Computed values

Crystal, Symmetry, System, Functional, Result
zirconium indium carbide ZrInC2, "P2/m, monoclinic", -, PBEsol, E_form 0.40 eV/atom
zirconium tantalum carbide ZrTaC2, "P4/mmm, tetragonal", -, PBE, electronic DOS in a window of about ±0.4 eV centered on the Fermi energy 0.263 states/eV per atom
CuPt-ordered Ga0.5Al0.5As, -, "(11-20)-oriented surface, t_film = 12.1 Å", PBEsol, electron affinity 4.28 eV
PbSiC2, "P3m1, trigonal", -, HSE06@PBE, theoretical lowest direct bandgap 0.992 eV
CoNiSi4, R-3m, "(10-10) surface, 5.4 Å film", r2SCAN, electron work function 4.88 eV
Tl4In3GaSe8, P-42m, -, PBEsol, "hole effective mass (harmonic mean over directions) 0.422 m_0; energy of mixing ΔE_mix (reference states: TlInSe2 and TlGaSe2, both in space group I4/mcm) 3.000 meV per atom"
Hf4Zr4C3N5, "P1, triclinic", -, r²SCAN+D3(BJ), electronic DOS in a window of about ±0.4 eV centered on the Fermi energy 0.251 states/eV per atom
ordered BeBr1.5Cl0.5, "Cm, monoclinic", -, rev-vdW-DF2, B_0 12 GPa
SnGe2SeTe2, "P3m1, trigonal", "(11-20)-oriented surface, t_film = 4.1 Å", PBE, electron affinity 3.87 eV
InGaNAs, "R3m, rhombohedral", "(11-20)-oriented surface, t_film = 5.6 Å", PBE, theoretical lowest direct bandgap 0.526 eV
ScZnAlO4, R3m, "(11-20) surface, 8.0 Å film", MACE-MPA-0 (machine-learned potential), surface energy 1.12 J m⁻²
B4N3P, "P3m1, trigonal", "(11-20)-oriented surface, t_film = 4.0 Å", PBEsol, electron affinity 4.95 eV